Simulation summary

GaAlS3 (Cmc21), at 300 K by r2SCAN+rVV10 => third-order anharmonic force in classically sampled thermal configurations as a percent of the harmonic force 15, four-phonon percentage of the total scattering rate of heat-carrying phonons 4, percentage contribution of tunneling to thermal conductivity 2
MgInF5 (C2/c, no. 15), at 300 K by r2SCAN meta-GGA => third-order anharmonic force in classically sampled thermal configurations as a percent of the harmonic force 20, four-phonon percentage of the total scattering rate of heat-carrying phonons 21, percentage contribution of tunneling to thermal conductivity 20
Sr2MgAs2 (Cmc2_1, no. 36), at 300 K by r2SCAN+rVV10 => third-order anharmonic force in classically sampled thermal configurations as a percent of the harmonic force 17, four-phonon percentage of the total scattering rate of heat-carrying phonons 5, percentage contribution of tunneling to thermal conductivity 4
Ba2ScGaS5 (Cmc2_1, no. 36), at 300 K by r2SCAN+rVV10 => third-order anharmonic force in classically sampled thermal configurations as a percent of the harmonic force 19, four-phonon percentage of the total scattering rate of heat-carrying phonons 6, percentage contribution of tunneling to thermal conductivity 5
LaCrS3 (Pnma, no. 62), at 300 K by r2SCAN meta-GGA => third-order anharmonic force in classically sampled thermal configurations as a percent of the harmonic force 15, four-phonon percentage of the total scattering rate of heat-carrying phonons 4, percentage contribution of tunneling to thermal conductivity 3
Ba2CaC6O6N6 (R-3, no. 148), at 600 K by r2SCAN meta-GGA => third-order anharmonic force in classically sampled thermal configurations as a percent of the harmonic force 16, four-phonon percentage of the total scattering rate of heat-carrying phonons 19, percentage contribution of tunneling to thermal conductivity 30
Sr3Lu4O9 (R3, no. 146), at 300 K by r2SCAN meta-GGA => third-order anharmonic force in classically sampled thermal configurations as a percent of the harmonic force 15, four-phonon percentage of the total scattering rate of heat-carrying phonons 6, percentage contribution of tunneling to thermal conductivity 12
BiAlTeO6 (P-31c, no. 163), at 600 K by r2SCAN meta-GGA => third-order anharmonic force in classically sampled thermal configurations as a percent of the harmonic force 17, four-phonon percentage of the total scattering rate of heat-carrying phonons 11, percentage contribution of tunneling to thermal conductivity 17
rubidium dysprosium sulfate (Pnna, no. 52), at 600 K by r2SCAN meta-GGA => third-order anharmonic force in classically sampled thermal configurations as a percent of the harmonic force 19, four-phonon percentage of the total scattering rate of heat-carrying phonons 18, percentage contribution of tunneling to thermal conductivity 34
NaFeGe2O6 pyroxene, at 600 K by r2SCAN+U => third-order anharmonic force in classically sampled thermal configurations as a percent of the harmonic force 22, four-phonon percentage of the total scattering rate of heat-carrying phonons 28, percentage contribution of tunneling to thermal conductivity 39
MnZr(AsO4)2 (I-4m2, no. 119), at 600 K by r2SCAN+U => third-order anharmonic force in classically sampled thermal configurations as a percent of the harmonic force 21, four-phonon percentage of the total scattering rate of heat-carrying phonons 14, percentage contribution of tunneling to thermal conductivity 18
Pd3P2S8 (P-3m1), at 600 K by r2SCAN+rVV10 => third-order anharmonic force in classically sampled thermal configurations as a percent of the harmonic force 25, four-phonon percentage of the total scattering rate of heat-carrying phonons 16, percentage contribution of tunneling to thermal conductivity 8
BiRuSe (P2_1/c, no. 14), at 600 K by r2SCAN meta-GGA => third-order anharmonic force in classically sampled thermal configurations as a percent of the harmonic force 19, four-phonon percentage of the total scattering rate of heat-carrying phonons 4, percentage contribution of tunneling to thermal conductivity 2
Ca2GeBr6 (P-31m, no. 162), at 300 K by r2SCAN+rVV10 => third-order anharmonic force in classically sampled thermal configurations as a percent of the harmonic force 25, four-phonon percentage of the total scattering rate of heat-carrying phonons 14, percentage contribution of tunneling to thermal conductivity 12
Sr2HfSnO6 (P21/c), at 300 K by r2SCAN meta-GGA => third-order anharmonic force in classically sampled thermal configurations as a percent of the harmonic force 14, four-phonon percentage of the total scattering rate of heat-carrying phonons 9, percentage contribution of tunneling to thermal conductivity 10
RhSeF (C2/m), at 600 K by r2SCAN+rVV10 => third-order anharmonic force in classically sampled thermal configurations as a percent of the harmonic force 22, four-phonon percentage of the total scattering rate of heat-carrying phonons 10, percentage contribution of tunneling to thermal conductivity 2
Ca4TiN4 (P-1, no. 2), at 600 K by r2SCAN meta-GGA => third-order anharmonic force in classically sampled thermal configurations as a percent of the harmonic force 20, four-phonon percentage of the total scattering rate of heat-carrying phonons 13, percentage contribution of tunneling to thermal conductivity 29
half-Heusler TiPtGe, at 600 K by r2SCAN meta-GGA => third-order anharmonic force in classically sampled thermal configurations as a percent of the harmonic force 20, four-phonon percentage of the total scattering rate of heat-carrying phonons 6, percentage contribution of tunneling to thermal conductivity 1
Mg2NiTa2O8 (C2/c), at 600 K by r2SCAN+U => third-order anharmonic force in classically sampled thermal configurations as a percent of the harmonic force 21, four-phonon percentage of the total scattering rate of heat-carrying phonons 9, percentage contribution of tunneling to thermal conductivity 26
Ti5Ge3 (P6_3/mcm, no. 193), at 300 K by r2SCAN meta-GGA => third-order anharmonic force in classically sampled thermal configurations as a percent of the harmonic force 13, four-phonon percentage of the total scattering rate of heat-carrying phonons 6, percentage contribution of tunneling to thermal conductivity 2
Sn3As4 (P-43m, no. 215), at 300 K by r2SCAN+rVV10 => third-order anharmonic force in classically sampled thermal configurations as a percent of the harmonic force 18, four-phonon percentage of the total scattering rate of heat-carrying phonons 9, percentage contribution of tunneling to thermal conductivity 1
Ba3CoTa2O9 (P-3m1), at 300 K by r2SCAN+U => third-order anharmonic force in classically sampled thermal configurations as a percent of the harmonic force 15, four-phonon percentage of the total scattering rate of heat-carrying phonons 6, percentage contribution of tunneling to thermal conductivity 8
barium metatantalate (P-31m, no. 162), at 300 K by r2SCAN meta-GGA => third-order anharmonic force in classically sampled thermal configurations as a percent of the harmonic force 14, four-phonon percentage of the total scattering rate of heat-carrying phonons 16, percentage contribution of tunneling to thermal conductivity 8
AgMg2InS4 (I-42m, no. 121), at 300 K by r2SCAN meta-GGA => third-order anharmonic force in classically sampled thermal configurations as a percent of the harmonic force 22, four-phonon percentage of the total scattering rate of heat-carrying phonons 24, percentage contribution of tunneling to thermal conductivity 5